DFT results

Crystal  Symmetry  System  Functional  Remark  Result
Ru<sub>7</sub>Au  #25  far pair  DFT-PBEsol  -  D(E) averaged from about 0.4 eV below to about 0.4 eV above E<sub>F</sub> 1.021 states/eV per atom; pairwise interaction energy ΔE<sub>int</sub> (positive = repulsive) 0.246 eV
In<sub>2</sub>SeS  #6  -  r2SCAN+D3(BJ)  -  unit-cell edge length a 6.829 Å; b 3.949 Å; lattice parameter c 8.634 Å
gold dioxide  -  thin film exposing the (001) face, about 7 Å thick, with Ag for the outermost Au  revPBE  -  work function φ 6.29 eV
ScInS<sub>3</sub>  #8  (010)-oriented surface, 7.6 Å film  DFT-r2SCAN  doubtful: it includes the strain energy of another functional's geometry  surface energy σ 0.53 J/m^2